First-principles data

Crystal  Case  Functional  Remark  Result
substitutionally Al-doped w-CdSe (P6₃mc), Al_Cd at 1.39% site fraction of the Cd sublattice, 2.4×10²⁰ cm⁻³  without spin-orbit coupling, r2SCAN+rVV10 cell size and shape kept as before doping, periodically spaced neutral dopants  TASK on r2SCAN geometries  not checked against measurements  Fermi energy measured from the bottom of the conduction band 0.679 eV
1.4×10²¹ cm⁻³ Si-doped GaAlAs2 (P-4m2 host, Ga-site dopant fraction 12.5%)  long-range-ordered alloy, regularly spaced neutral dopants, constrained to the pristine r2SCAN cell, no SO coupling  r2SCAN  not checked against measurements; the sampled k-points may miss some valleys  Fermi energy measured from the bottom of the conduction band in the dopant-free host with as many added electrons and a uniform neutralizing background 0.548 eV
GaP (F-43m) with Sn on 6.25% of the Ga sites (1.5×10²¹ cm⁻³)  periodic array of neutral dopants, at the undoped r2SCAN lattice, no spin-orbit coupling  HSE06 on r2SCAN geometries  not checked against measurements; the sampled k-points may miss some valleys  Fermi energy measured from the bottom of the conduction band in the dopant-free host with as many added electrons and a uniform neutralizing background 0.354 eV
cubic In2O3 (space group Ia-3) in which Zr replaces 1.56% of the In atoms (4.8×10²⁰ cm⁻³)  neutral dopants periodically arranged on sites of symmetry 2 with 6-fold oxygen coordination, undoped lattice constants from r2SCAN, SOC omitted  TASK on r2SCAN geometries  not checked against measurements; another form is close in energy, and other methods may prefer it  Fermi energy measured from the bottom of the conduction band for rigid filling of the undoped host bands with as many electrons 0.758 eV; N(EF) of the undoped host with rigid bands filled to the same electron concentration 1.1e+21 per eV per cm³
Zn-site-doped InGaZnO4 (R3m, Sb/(Sb + Zn) = 4 at.%, N_Sb = 4.9×10²⁰ cm⁻³)  periodically doped crystal, Ga and Zn segregated by layer, neutral dopants in a Cs configuration, cell held at the pristine r2SCAN size and shape, no spin-orbit interaction  r2SCAN  not checked against measurements  Fermi energy measured from the bottom of the conduction band in the dopant-free host with as many added electrons and a uniform neutralizing background 0.789 eV
BP (space group F-43m) doped with 6.7×10²⁰ cm⁻³ Ge occupying 1.56% of the B sublattice  periodic dopants in the neutral charge state, lattice vectors of the r2SCAN-relaxed undoped host, spin-orbit effects omitted  LAK on r2SCAN geometries  not checked against measurements  Fermi energy measured from the bottom of the conduction band in the dopant-free host with as many added electrons and a uniform neutralizing background 0.188 eV
Ta-substituted InGaZnO4 (R3m, 11.1% of the Ga sublattice, 1.4×10²¹ cm⁻³)  periodically doped crystal, Ga and Zn segregated by layer, neutral dopants in a Cs configuration, cell held at the pristine r2SCAN size and shape, no spin-orbit interaction  HSE06 on r2SCAN geometries  not checked against measurements; another form is close in energy, and other methods may prefer it  Fermi energy measured from the bottom of the conduction band 1.914 eV
3C-SiC (space group F-43m) doped with 1.5×10²¹ cm⁻³ Se occupying 3.12% of the Si sites  ordered neutral dopants, r2SCAN lattice parameters of the pristine host, site symmetry -43m, spin-orbit coupling neglected  r2SCAN  not checked against measurements; another form is close in energy, and other methods may prefer it; the Fermi level is uncertain  Fermi energy measured from the bottom of the conduction band 0.827 eV
AlAs (space group F-43m) doped with 6.8×10²⁰ cm⁻³ S occupying 3.12% of the As sublattice  periodic dopants in the neutral charge state, lattice vectors of the r2SCAN-relaxed undoped host, spin-orbit effects omitted  TASK on r2SCAN geometries  not checked against measurements  Fermi energy measured from the bottom of the conduction band for rigid filling of the undoped host bands with as many electrons 0.351 eV; N(EF) of the undoped host with rigid bands filled to the same electron concentration 3.3e+21 per eV per cm³
BAs (space group F-43m) doped with 5.7×10²⁰ cm⁻³ Se occupying 1.56% of the As sublattice  periodic dopants in the neutral charge state, lattice vectors of the r2SCAN-relaxed undoped host, spin-orbit effects omitted  TASK on r2SCAN geometries  not checked against measurements  Fermi energy measured from the bottom of the conduction band for rigid filling of the undoped host bands with as many electrons 0.205 eV; N(EF) of the undoped host with rigid bands filled to the same electron concentration 4.4e+21 per eV per cm³
H-doped rutile GeO2 (P42/mnm) with 2.08% of the O sites substituted (1.5×10²¹ cm⁻³)  periodic dopants in the neutral charge state, lattice vectors of the r2SCAN-relaxed undoped host, spin-orbit effects omitted  LAK on r2SCAN geometries  not checked against measurements  Fermi energy measured from the bottom of the conduction band in the dopant-free host with as many added electrons and a uniform neutralizing background 1.265 eV
Si_Zn-doped MgZnO2 (Pmc2_1, 3.12% of Zn sites, 6.6×10^20 cm^-3)  long-range-ordered alloy, regularly spaced neutral dopants, constrained to the pristine r2SCAN cell, no SO coupling  r2SCAN  not checked against measurements  Fermi energy measured from the bottom of the conduction band 1.100 eV
Zn2SnO4 (P4122) with In on 6.25% of the Zn sites (1.5×10²¹ cm⁻³)  periodic array of neutral dopants, site beside 6 O, at the undoped r2SCAN lattice, site symmetry 2, no spin-orbit coupling  r2SCAN  not checked against measurements; another form is close in energy, and other methods may prefer it  Fermi energy measured from the bottom of the conduction band 1.386 eV
γ-InSe (R3m) doped with Br on 2% of the Se sites (3.4×10²⁰ cm⁻³)  bulk layered crystal, periodic array of neutral dopants, site bound to 3 In within the top half of its layer (z axis), at the pristine r2SCAN+rVV10 lattice, dopant on a 3m site, spin-orbit coupling not included  TASK on r2SCAN+rVV10 geometries  not checked against measurements; another form is close in energy, and other methods may prefer it; the sampled k-points may miss some valleys  Fermi energy measured from the bottom of the conduction band in the dopant-free host with as many added electrons and a uniform neutralizing background 0.628 eV
aluminum-doped c-ZnS (F-43m) (Al on 6.25% of Zn sites, 1.6×10²¹ Al atoms per cm³)  periodic dopants in the neutral charge state, lattice vectors of the r2SCAN-relaxed undoped host, spin-orbit effects omitted  LAK on r2SCAN geometries  not checked against measurements; the Fermi level is uncertain; the sampled k-points may miss some valleys  Fermi energy measured from the bottom of the conduction band 1.048 eV